DFT results

Crystal	System	Functional	Remark	Initial-state O 1s binding-energy shift (relative to its element's mean in the defect-free film) [eV]	Initial-state O 1s binding-energy shift (relative to the same atom without the defect) [eV]
a-InGaZnO4 model prepared by cooling at 3 K/ps	O atom (bonded to 3 Ga; 3.74 Å from the defect) at an O vacancy holding two H (charge 0; as two H on metals; the missing O was bonded to 1 In, 1 Ga and 2 Zn; nearest metals Ga at 1.9 Å, Zn at 2.2 Å, In at 2.4 Å, Zn at 2.5 Å and Ga at 3.5 Å)	r2SCAN	not checked against measurements; a learned potential made the glass; with the core hole its sign may differ	0.47	-0.04